Simulation summary

crystal  system  method  q$_{Bader}$ of the reacting O atom at the TS [e]  q$_{Bader}$ of the reacting V atom at the TS [e]  q$_{Bader}$ of the reacting Cl atom at the TS [e]  q$_{Bader}$ of the reacting N atom at the TS [e]
low-cristobalite SiO$_{2}$(101) with 4.9 single silanol groups per square nanometre  reaction O-VCl3* + NH3 → O-VCl2(NH2)* + HCl (co-reactant's ligand exchange; following O-H* + VCl4 → O-VCl3* + HCl; the grafted V is bonded to one O and one OH of the surface), 1.63 nm² surface cell  r2SCAN+rVV10  -1.45  1.99  -0.51  -1.21